When a Si dangling bond (three C back bonds) near the interface of SiO2 with the polar faces of 4H-SiC (0.8 Å into the 4H-SiC from interface 1, the Si face, (0001), of 4H-SiC against SiO2, total charge 0, reaction: among the atoms of Si-H + H2S, a step that breaks Si-H and S-H and forms Si-H, Si-S and O-H) is calculated with r2SCAN + harmonic transition-state theory (remark: one path at one site in one model; a more direct path may be much lower; only H's modes are counted; no tunnelling; not checked against measurements), the KIE (k_H/k_D) of the forward reaction at 125 °C is 1.9, the KIE (k_H/k_D) of the forward reaction at 400 °C is 1.6, the hydrogen/deuterium rate ratio of the back reaction at 125 °C is 2.4 and the hydrogen/deuterium rate ratio of the back reaction at 400 °C is 1.7.
When a Ge•(Si₂Ge) dangling bond near the relaxed Si0.75Ge0.25(001)/SiO2 boundary (1.4 Å into the Si0.75Ge0.25 from interface 1, total charge 0, reaction: Ge• + H2O → Ge-OH + H) is calculated with r2SCAN + harmonic transition-state theory (remark: one path at one site in one model; the released atom ends up bonded, not free; more than one step, with one saddle converged; only H's modes are counted; no tunnelling; not checked against measurements), the KIE (k_H/k_D) of the forward reaction at 125 °C is 6.9 and the KIE (k_H/k_D) of the forward reaction at 400 °C is 3.1.
We ran r2SCAN + harmonic transition-state theory on Ge dangling bond back-bonded to two Ge and one O near the HfO2/Ge(001) interface (0.4 Å into the Ge from interface 2, the lower (001) face of Ge against HfO2, total charge 0, reaction: Ge-H → H in one of that atom's back bonds) (remark: one path at one site in one model; only H's modes are counted; no tunnelling; not checked against measurements) and found that its KIE (k_H/k_D) of the forward reaction at 125 °C is 2.1, its KIE (k_H/k_D) of the forward reaction at 400 °C is 1.7, its hydrogen/deuterium rate ratio of the back reaction at 125 °C is 1.6 and its hydrogen/deuterium rate ratio of the back reaction at 400 °C is 1.5.
When an O vacancy near the interface of SiO2 on polar Al0.25Ga0.75N surfaces (3.0 Å into the amorphous SiO2 from interface 1, the metal face, (0001), of Al0.25Ga0.75N against SiO2, total charge 0, reaction: Si-Si + H2 → Si-H + H-Si) is calculated with r2SCAN + harmonic transition-state theory (remark: one path at one site in one model; only H's modes are counted, with one too many at the saddle; no tunnelling; not checked against measurements), the KIE (k_H/k_D) of the forward reaction at 125 °C is 2.2, the KIE (k_H/k_D) of the forward reaction at 400 °C is 1.7, the hydrogen/deuterium rate ratio of the back reaction at 125 °C is 2.0 and the hydrogen/deuterium rate ratio of the back reaction at 400 °C is 1.4.